We ran PET-MAD-S 1.6 (machine-learned potential) on AlBSb2 (space group R3m, No. 160) and found that its volume is 23.6 Å³ per atom.